Task: estimate the ωB97M-V//r²SCAN+rVV10 result for the reaction MgI* + F* + HI(g) → MgI2* + HF(g) at a top Mg atom (originally bonded to 5 F) on (110) surface of MgF2 (surface area of 1.58 nm² per cell) (remark: not checked against measurements; a state may be metastable).
Answer: ΔE of ligand uptake 1.19 eV

Task: estimate the r2SCAN meta-GGA result for an O atom (bonded to 1 In and 3 Zn; 3.05 Å from the defect) at an O vacancy holding two H (charge 0; as two H on metals; the missing O was bonded to 4 Zn; nearest metals Zn at 1.8 Å, Zn at 2.1 Å, Zn at 2.4 Å, Zn at 2.8 Å and Ga at 3.4 Å) in non-crystalline In–Ga–Zn oxide with [In]:[Ga]:[Zn] = 1:3:6 (remark: not checked against measurements; a learned potential made the glass; with the core hole its sign may differ).
Answer: ΔE_B(O 1s, initial state) with respect to the pristine-film O average 0.34 eV and initial-state ΔBE(O 1s) vs. the same atom without the defect 0.10 eV

Task: estimate the r²SCAN+rVV10 result for the etch step (*N)(*O)2Si(OH) + H2O(g) → (*O)2Si(OH)2 + *NH (H2O breaking the Si-N back bond) on amorphous Si2N2O with 1.7 NH2, 3.4 OH and 3.4 NH per nm² (at the Si that starts bonded to O at 1.62, O at 1.63, O at 1.63 and N at 1.71 Å, whose 1.71 Å bond breaks, 1.18 nm² cell) (remark: not checked against measurements; its edge-sharing tetrahedra may be unusually reactive; one patch of a glass that a learned potential made; one site of one small amorphous model; the surface is metastable, as it has a lower form).
Answer: reaction energy ΔE_r (product relative to isolated reactants) -0.32 eV

Task: estimate the PBEsol on HSE06 geometries result for the lanthanum-tantalum pair (La_Zr–Ta_Hf) in ordered Hf0.5Zr0.5O2 (space group Pc, monoclinic) (polar orthorhombic phase, Hf and Zr in alternate (001) planes, charge -1, spin 1/2, about C1 symmetry, nucleus: La with 8 O at 2.25 to 2.93 Å, part of the defect, 3.74 Å from the atom with the most spin) (remark: hardly checked against measurements for such a metal; the isotropic part lacks core polarization).
Answer: isotropic part of the ¹³⁹La hyperfine tensor -0.25 MHz and anisotropic ¹³⁹La hyperfine coupling constant b (A∥ = a + 2b) 0.53 MHz